Calculated properties

At the LAK level, a nanosheet of Sn2ZrPtS4Se4 (uniaxially strained in-plane by +3%, normal to a shortest lattice vector) shows an electron affinity χ of 5.38 eV.

According to HSEsol, a nanosheet of NaSbSeTe (+1.2% uniaxial strain along the shortest lattice vector) has an electron affinity χ of 4.47 eV.

At the r2SCAN level, a nanosheet of GaTe shows an electron affinity χ of 3.71 eV.

According to HSEsol, a nanosheet of GeSe (at the lattice parameters of GeTe) has an electron affinity χ of 4.51 eV.

According to r2SCAN, a sheet of WMoS4 (+0.75% uniaxial strain in its plane, at right angles to a shortest lattice vector) has an electron affinity χ of 4.30 eV.

At the r2SCAN level, a nanosheet of AlCl3 shows an electron affinity χ of 2.00 eV.

According to HSE06@PBE, a nanosheet of CdPb3O4 (under an in-plane biaxial strain of +2.4%) (remark: doubtful) has an electron affinity χ of 2.60 eV.

At the PBE level, a nanosheet of Cs2Se shows an electron affinity χ of 1.03 eV.